DFT results

With HSE06 + spin-orbit coupling, we obtain for GaSb/In0.4375Al0.5625As0.75Sb0.25 on GaSb(001) a conduction band offset E_c(In0.4375Al0.5625As0.75Sb0.25) − E_c(GaSb) of -0.182 eV, a valence band offset E_v(GaSb) − E_v(In0.4375Al0.5625As0.75Sb0.25) of 0.566 eV, a calculated band gap E_g of GaSb of 0.589 eV and a calculated band gap E_g of In0.4375Al0.5625As0.75Sb0.25 of 0.973 eV. Calculations on MgBr2 on SnS2 with HSE06 with r2SCAN's spin-orbit shift yield a calculated band gap E_g of SnS2 of 2.46 eV and a calculated band gap E_g of MgBr2 of 5.90 eV. With r2SCAN+rVV10, we obtain for trigonal GeO2(01-11) with a PdCoO2(0001) overlayer, coincidence cell 3 a shortest interfacial contact distance of 2.02 Å. Calculations on NiSi2 on AlGaSb2(001) with r2SCAN with HSE06 band edges (remark: this method failed a lab check: a barrier's change between two contacts on one III–V crystal; this method failed a lab check: a barrier's change between two nitrides or other such compounds on Si or Ge) yield an n-type Schottky barrier height of 0.523 eV and a p-type Schottky barrier height of 0.325 eV. Calculations on the MgAl2O4(100)/SrTiO3(110) heterojunction, coincidence cell 3 with r2SCAN+rVV10 with HSE06 band edges yield a valence band offset E_v(MgAl2O4) − E_v(SrTiO3) of -0.949 eV and a conduction band offset E_c(MgAl2O4) − E_c(SrTiO3) of 2.99 eV. Calculations on SrO(100) with a hexagonal NbN(10-10) overlayer with r2SCAN+rVV10 (remark: this method failed a lab check: work of separation) yield an ideal work of separation (W_sep) of 0.606 J/m^2. With r2SCAN+rVV10 with HSE06 band edges, we obtain for HoHg(110) deposited on SiC(110) [F-43m] (remark: this method failed a lab check: a barrier's change between two metals on one substrate; 4f levels left out) an n-type Schottky barrier height of 0.580 eV and a p-type Schottky barrier height of 1.64 eV. With r2SCAN+rVV10 with HSE06 band edges, we obtain for the Cu2SiS3(010)/Cu2O(110) heterojunction a valence band offset E_v(Cu2SiS3) − E_v(Cu2O) of -0.0113 eV and a conduction band offset E_c(Cu2SiS3) − E_c(Cu2O) of 0.543 eV. With r2SCAN+rVV10, we obtain for Mg3P2(110) with a NbAs2(001) overlayer a shortest interfacial contact distance of 2.44 Å and a dipole potential step across the interface of 0.0523 eV. Calculations on Fm-3m HfB12(100) on Cmcm ScSi(111) with r2SCAN+rVV10 yield an ideal work of separation (W_sep) of 2.95 J/m^2, a shortest interfacial contact distance of 1.99 Å and a contact potential difference Φ(HfB12) − Φ(ScSi) of 0.697 eV. Calculations on ZnGa2O4(100) with an Y2C3(100) overlayer with r2SCAN+rVV10 yield a shortest interfacial contact distance of 1.96 Å. With r2SCAN+rVV10 with HSE06 band edges, we obtain for Fm-3m Ag(100) on P4/nmm PrOBr(001) (remark: this method failed a lab check: a barrier's change between two metals on one substrate; 4f levels left out) an n-type Schottky barrier height of 1.57 eV and a p-type Schottky barrier height of 3.81 eV.